* gaseous PH2(NHMe), name: (methylamino)phosphine: G0W0@ωB97X-D3(BJ)//ωB97X-D3(BJ) binding energy of occupied level 1, counted from the highest, with levels of like energy grouped 9.6 eV, binding energy of occupied level 2, counted from the highest, with levels of like energy grouped 9.8 eV, binding energy of occupied level 3, counted from the highest, with levels of like energy grouped 13.3 eV, binding energy of occupied level 4, counted from the highest, with levels of like energy grouped 13.6 eV, binding energy of occupied level 5, counted from the highest, with levels of like energy grouped 15.1 eV, binding energy of occupied level 6, counted from the highest, with levels of like energy grouped 15.4 eV
* zinc-blende GaAs (No. 216), complex of a Ga-on-As antisite defect and a substitutional Si impurity at the As site, in its lowest form at each charge: DD-r2SCAN lowest principal value of the elastic dipole tensor for q = -1, EF = E_VBM (positive = expansive) -4.5 eV, intermediate principal value of the elastic dipole tensor (positive = expansive) for charge state -1, Fermi level at the VBM 5.8 eV, largest principal value of the elastic dipole tensor in charge state -1 with the Fermi level at the VBM (positive for lattice expansion) 6.3 eV
* reaction 3 Cu(s) + Al(CH3)3(g) → Cu3Al(s) + 3/4 C(s) + 9/4 CH4(g): rev-vdW-DF2 (remark: this method missed its lab check, putting depositions too far uphill) ΔEel for the reaction -2.03 eV, Gibbs reaction energy at 200 °C, all gases at 1 bar each -2.38 eV, Gibbs reaction energy at 300 °C, all gases at 1 bar each -2.45 eV, Gibbs reaction energy at 400 °C, all gases at 1 bar each -2.52 eV
* Ge monomer on Ag(111): transition-state theory on r2SCAN+rVV10 (remark: this method missed its lab check on barriers; the prefactor is assumed, and may be tenfold off) Γex per path for adatom exchange with a surface atom at 25 °C 0.32 s⁻¹, Γex per path for adatom exchange with a surface atom at 100 °C 120 s⁻¹, Γex per path for adatom exchange with a surface atom at 250 °C 99000 s⁻¹, Γex per path for adatom exchange with a surface atom at 400 °C 4.2e+06 s⁻¹
* melt-quenched amorphous InGaZnO4 (quench rate 3 K/ps), In atom (bonded to 4 O and 1 H; to 6 O without the defect; 2.03 Å from the defect) at an O vacancy with one H 3.6 Å away (charge -1; as H on metal; the missing O was bonded to 2 In and 1 Zn; the metals nearest to the vacant site are Zn at 1.4 Å, Ga at 1.5 Å, In at 2.4 Å, Zn at 2.9 Å and Zn at 3.5 Å): r2SCAN (remark: not checked against measurements; a learned potential made the glass; metals trap two of the electrons, and in HSE06 such forms are almost never as stable as charge +1; without the cell's charged background, about 0.2 eV higher per unit of positive charge; with the core hole its sign may differ) initial-state contribution to the In 1s binding energy shift from the average over In atoms in the defect-free film 0.28 eV, In 1s binding energy shift in the initial-state approximation, relative to the same atom without the defect 0.47 eV
* interstitial hydrogen in amorphous indium hafnium oxide (In:Hf = 5:1), 155-atom sample no. 5: HSE06 (remark: a learned potential made the glass; the activation energy is too high, to judge by measurements on In-Ga-Zn oxides) macroscopic migration barrier, highest saddle on the easiest long-range path minus deepest-site energy, q = +1 1.19 eV
* polar Pca2₁ HfO2 containing Gd on 6.25% of cation sites together with compensating O-site vacancies on 1.56% of O sites, (111) film at -2% biaxial strain, one quasi-random Hf30Gd2O63 cell, uniform polarization reversal with the polar and spacer layers swapping roles: r2SCAN+rVV10 (remark: this method missed its lab check; real films switch at far lower fields) ideal coercive field from the steepest point of the switching energy profile, forward 7.8 MV/cm, intrinsic switching field from the maximum slope of the energy path, backward 10.3 MV/cm
* a regular Hf-O bond near the interface of HfSiO4 on Si(001), 1.4 Å into the amorphous HfSiO4 from interface 1, the upper (001) face of Si against HfSiO4, total charge 0, reaction: Hf-O + H2O → Hf-OH + H-O: r2SCAN+rVV10 + transition-state theory with a kT/h prefactor (remark: one path at one site in one model; the bonds that change differ from those named; not checked against measurements) log10 of the ZPE-corrected forward rate constant in s⁻¹ at 125 °C -9.5, log10 of the ZPE-corrected forward rate constant in s⁻¹ at 400 °C -0.1, log10 of the ZPE-corrected reverse rate constant in s⁻¹ at 125 °C 6.1, log10 of the ZPE-corrected reverse rate constant in s⁻¹ at 400 °C 9.1